cubic La2O3 [Ia-3], Al on La's site, on the 24d site with 6 O neighbours at a mean 2.45 Å by DD-RSH-CAM -> dNN(Al–O) at q = -2 1.82 Å, Al off-site displacement, q = -2 1.35 Å